First-principles data

Formula; Symmetry; Case; Theory; Result
tetragonal CaMnFeGe2; I-4m2; (100) surface, 5.8 Å film; GGA-PBEsol; "⟨dNN⟩ 2.472 Å; film thickness (nucleus to nucleus) 4.204 Å; smallest interatomic separation 2.291 Å"
ZrIrSi; -; (100) film, about 13 Å thick, with Ge for the outermost Si; GGA-PBEsol; "⟨dNN⟩ 2.522 Å; out-of-plane distance between the outermost atoms 13.03 Å; separation between a replacement atom and the closest atom in the rest of the thin film 2.402 Å"
tetragonal Ta5Rh; P4/mmm; (110) surface, 9.2 Å film; r2SCAN meta-GGA; "⟨dNN⟩ 2.722 Å; film thickness (nucleus to nucleus) 6.844 Å; smallest interatomic separation 2.584 Å"
Ir3Ni; -; (100) thin film, about 8 Å thick, with Ru for the outermost Ir; GGA-PBEsol; "⟨dNN⟩ 2.527 Å; out-of-plane distance between the outermost atoms 5.474 Å; separation between a replacement atom and the closest atom in the rest of the thin film 2.532 Å"
cubic Sr2HgGe; Fm-3m; (110) surface, 8.2 Å film; r2SCAN meta-GGA; "⟨dNN⟩ 3.327 Å; film thickness (nucleus to nucleus) 5.522 Å; smallest interatomic separation 3.299 Å"
monoclinic ordered CdS0.75Te0.25; Cm; (010) surface, 6.4 Å film; HSE06 hybrid DFT; "⟨dNN⟩ 2.526 Å; film thickness (nucleus to nucleus) 5.059 Å; smallest interatomic separation 2.448 Å"
tetragonal ordered Sc0.5Al0.5N; P4/nmm; (001) surface, 8.4 Å film; HSE06 hybrid DFT; "⟨dNN⟩ 1.987 Å; film thickness (nucleus to nucleus) 6.031 Å; smallest interatomic separation 1.924 Å"
orthorhombic SrPb2F6; Immm; (001) surface, 6.2 Å film; HSE06 hybrid DFT; "⟨dNN⟩ 2.433 Å; film thickness (nucleus to nucleus) 3.930 Å; smallest interatomic separation 2.409 Å"
PbTe2; Pa-3; (001) surface, 3.8 Å film; r2SCAN meta-GGA; "⟨dNN⟩ 2.839 Å; film thickness (nucleus to nucleus) 0.000 Å; smallest interatomic separation 2.727 Å"
monoclinic Y4CTe2; C2/m; (001) surface, 7.3 Å film; r2SCAN meta-GGA; "⟨dNN⟩ 2.619 Å; film thickness (nucleus to nucleus) 4.760 Å; smallest interatomic separation 2.337 Å"
tetragonal Hf2RuGe2; P4/mbm; (100) surface, 9.6 Å film; r2SCAN meta-GGA; "⟨dNN⟩ 2.602 Å; film thickness (nucleus to nucleus) 8.806 Å; smallest interatomic separation 2.461 Å"
La2AlSi; P21/m; (100) surface, 17.5 Å film; r2SCAN meta-GGA; "⟨dNN⟩ 2.882 Å; film thickness (nucleus to nucleus) 15.71 Å; smallest interatomic separation 2.569 Å"
Sr2Pd; -; (001) thin film, about 10 Å thick, with Ca for the outermost Sr; GGA-PBEsol; "⟨dNN⟩ 3.002 Å; out-of-plane distance between the outermost atoms 8.675 Å; separation between a replacement atom and the closest atom in the rest of the thin film 2.960 Å"
TiNbO4; -; (110) thin film, about 7 Å thick ({100} on the underlying tetragonal axes), with Se for the outermost O; GGA-PBEsol; "⟨dNN⟩ 2.019 Å; out-of-plane distance between the outermost atoms 8.362 Å; separation between a replacement atom and the closest atom in the rest of the thin film 2.423 Å"
Co3Ni2Al5; -; (101) thin film, about 11 Å thick ({510} on the underlying cubic axes), with In for the outermost Al; GGA-PBEsol; "⟨dNN⟩ 2.427 Å; out-of-plane distance between the outermost atoms 11.23 Å; separation between a replacement atom and the closest atom in the rest of the thin film 2.602 Å"
tetragonal VNiGa; I4mm; (110) surface, 11.3 Å film; r2SCAN meta-GGA; "⟨dNN⟩ 2.432 Å; film thickness (nucleus to nucleus) 9.917 Å; smallest interatomic separation 2.342 Å"